Simulation summary

When TaNb2Ge6 [No. 21] is calculated with GGA-PBE, the ΔEf is -0.3 eV/atom. When a sheet of Sn3Se2S4 [P-1] (1 layer) is calculated with PBE+D3(BJ), the ΔEf is -0.4 eV/atom. When beta-Cu2HgI4 [I-42m] is calculated with GGA-PBEsol, the ΔEf is -0.4 eV/atom. As measured, TiO2 (phase not stated) has a formation enthalpy of -939.7 kJ/mol (298.15 K). When TiO2(B) is calculated with LAK (remark: doubtful: it includes the strain energy of another functional's geometry), the ΔEf is -3.4 eV/atom.